Computed values

Compound; Case; Theory; Remark; Surface energy σ (mean of both faces, relative to the equally strained crystal) [J m⁻²]; Energy relative to the unstrained bulk monoclinic (P21/c) phase [meV per cation]; Energy relative to the most stable structure found for this film [meV per cation]; Size of the vacuum-level shift from one face to the other [eV]
a free-standing (001) film of 6 cation layers cut from tetragonal (P42/nmc) HfO2; indexed on a 3.6 × 3.6 × 5.2 Å cell, at -1.5% biaxial strain, bare; r2SCAN+rVV10; "not checked against measurements; it may have no barrier to the lower form; only metastable"; 1.74; 605.5; 26; 0.00